Formula	Symmetry	Case	Functional	Remark	Result
amorphous GeS2	-	one HF molecule, at one cell's bottleneck, centred 3.3 Å from the nearest atom of the undisturbed glass, closest contact H to S 2.70 Å	r2SCAN on r2SCAN+rVV10 geometries	not checked against measurements; a learned potential made the glass	barrier to permeation (highest point of the easiest path through the glass, relative to the free gas) -0.16 eV; barrier to diffusion (highest point of the easiest path through the glass, relative to the lowest site) 0.39 eV
WC	P-6m2, No. 187	B at an interstitial site, under 1 bar each of B2H6 and H2, if no compound forms	RPBE on rescaled r2SCAN geometries	not checked against measurements	log10 of the solubility in B atoms per host atom (100 °C) -6.6
Cl diffusion along the Σ7 (111) twist grain boundary in fcc Cu	-	-	RPBE	the same calculation in r2SCAN missed its lab check	migration barrier of the pair of substitutional Cl and a vacancy on Cu sites (along [3-2-1]) 1.12 eV; migration barrier of the pair of substitutional Cl and a vacancy on Cu sites (along [14-5]) 1.12 eV; migration barrier of the Cl interstitial or interstitialcy (along [3-2-1]) 0.49 eV; migration barrier of the Cl interstitial or interstitialcy (along [14-5]) 0.49 eV
diamond(111), with one H on each top C atom, after adsorbing 1.1 O per nm²	-	0.88 nm² cell	rev-vdW-DF2//r2SCAN+rVV10	r2SCAN+rVV10 missed its lab check on level shifts	shift of the vacuum level from the unmodified surface (against the potential deep in the slab) 0.12 eV